Computed values

AgMn2InTe4 (I-42m, No. 121); r2SCAN+rVV10; maximum local moment m_max: 4.32 Bohr magnetons; μ0M: 0.00 T; energetic preference for ferromagnetism over the lowest-lying alternative ordering: -67 meV per magnetic atom
LaMnAlO4 (Pnma, No. 62); r2SCAN+U (remark: the magnetic order is undecided); maximum local moment m_max: 4.29 Bohr magnetons; μ0M: 0.00 T; energetic preference for ferromagnetism over the lowest-lying alternative ordering: 0.0 meV per magnetic atom